| Compound | Symmetry | Case | Method | Remark | Result | expt. |
|---|---|---|---|---|---|---|
| orthorhombic Ti$_{3}$SrCa$_{2}$O$_{9}$ | Amm2 | -4.5% uniaxial deformation along [100] | DFT (PBEsol) | - | hole effective mass m$_{h}$* harmonically averaged over directions 1.290 mₑ; elastic strain energy 19.24 meV per atom; stress along the uniaxial loading direction (positive for tension) -11.02 GPa | - |
| rhombohedral GaCu$_{2}$Sr | R$\bar{3}$m | -1% uniaxial deformation along [0001] | DFT (PBE) | - | average DOS within approximately ±0.2 eV of the Fermi level 0.484 states/eV per atom; average band velocity magnitude at E$_{F}$ 6.212 10⁵ m/s | - |
| MgAlCH | P4/mmm | +0.75% uniaxial strain along [110] | r2SCAN meta-GGA | - | average volume per atom 9.8 A^3/atom | - |
| monoclinic ordered Hf$_{0.5}$Zr$_{0.5}$S$_{2}$ | P2$_{1}$/m | - | PBE+U | - | calculated lowest direct bandgap 1.059 eV | - |
| monoclinic VZn$_{2}$AsO$_{7}$ | C2/m | C2/m atomic arrangement with 0% mixed pairs | DFT (PBEsol) | - | energy relative to the ordered Cm structure 11.28 meV per atom | - |
| monoclinic ordered GaP$_{0.375}$As$_{0.625}$ | P2 | - | r2SCAN meta-GGA | - | average electron effective mass 0.08 mₑ | - |
| rock-salt HfC | Fm-3m | - | DFT (PBEsol) | - | average volume per atom 12.2 A^3/atom | - |
| rhombohedral NbLiO$_{3}$ | R3m | - | DFT (PBEsol) | - | calculated lowest direct bandgap 3.695 eV | NbLiO3 (R3c): smallest direct gap 4.0 eV (single crystal, 298 K, direct transition) |
| rhombohedral ordered Sn$_{0.25}$Si$_{0.25}$Ge$_{0.5}$ | R3m | - | LDA+SOC | doubtful | average DOS within approximately ±0.2 eV of the Fermi level 0.055 states/eV per atom | - |
| orthorhombic Al$_{4}$Cu$_{2}$NiAg | Pmmm | - | DFT (PBEsol) | - | average DOS within approximately ±0.2 eV of the Fermi level 0.225 states/eV per atom | - |
| orthorhombic ordered In$_{0.5}$Al$_{0.25}$Ga$_{0.25}$As$_{0.25}$Sb$_{0.75}$ | Amm2 | +1.8% [001]/[010] shear strain | DFT (PBEsol) | - | ⟨d$_{NN}$⟩ 2.631 Å; minimum first-shell distance around In 2.651 Å; longest In–neighbour distance in the first coordination sphere 2.797 Å | - |
| TiMo2SnS8 | C2/m | +0.75% uniaxial strain along [100] | DFT (PBEsol) | - | longest Mo–neighbour distance in the first coordination sphere 2.412 Å; ⟨ε$_{⊥}$⟩ -0.147 % | - |
| monoclinic MnCdSeTe | Cm | +1.5% uniaxial deformation along [100] | r2SCAN meta-GGA | - | calculated energy gap 0.96 eV | - |
| LiBaAs | P-6m2 | +1.2% biaxial strain in the (0001) plane | DFT (PBEsol) | without LO-TO splitting | highest Γ-point phonon frequency 343 cm^-1 | - |
| orthorhombic Ga$_{8}$Ca$_{3}$ | Immm | - | DFT-LDA | - | average DOS within approximately ±0.4 eV of the Fermi level 0.362 states/eV per atom | - |
| Rb₂PbSeSO₆ | No. 166 | - | SevenNet-0 (machine-learned potential) | - | average volume per atom 19.2 A^3/atom | - |
| trigonal ordered In$_{0.5}$Ga$_{0.5}$N | P3m1 | biaxially strained by +1.2% in the (0001) plane | MACE-MPA-0 (machine-learned potential) | - | elastic strain energy 2.907 meV per atom; ⟨σ$_{∥}$⟩ (tension positive) 2.754 GPa | - |
| Ru4GeSi3 | R3 | -1.5% uniaxial strain along [0001] | HSE06@PBE | doubtful: the step to a band edge, which was taken from another method's bands, may not hold here | calculated lowest direct bandgap 0.363 eV | - |
| rhombohedral Ni$_{7}$La$_{2}$ | R$\bar{3}$m | biaxially strained by -2% in the (0001) plane | DFT (PBEsol) | - | out-of-plane strain normal to (0001) 1.782 % | - |
| orthorhombic ordered Sn$_{0.5}$Ge$_{0.5}$ | Imm2 | -1% uniaxial deformation along [010] | DFT (PBEsol) | - | average volume per atom 28.4 A^3/atom | - |
| orthorhombic SnZnPAs | I2$_{1}$2$_{1}$2$_{1}$ | -3% (001) biaxial strain, out-of-plane dimension fixed | DFT (PBE) | - | ⟨d$_{NN}$⟩ 2.416 Å; minimum first-shell distance around Zn 2.347 Å; longest Zn–neighbour distance in the first coordination sphere 2.441 Å | - |
| 2H-SiC | P63mc | started as wurtzite | GFN1-xTB (tight binding) | - | E − E(R3m) 30.20 meV per atom | - |
| rhombohedral MoSTe | R3m | +2.4% (0001) biaxial strain, out-of-plane dimension fixed | GW (G0W0 from PBEsol) | - | calculated lowest direct bandgap 1.559 eV | - |
| monoclinic Cd$_{2}$Si$_{2}$P$_{3}$I$_{3}$ | Cm | pressure: 4 GPa | MS2 | - | calculated energy gap 0.00 eV | - |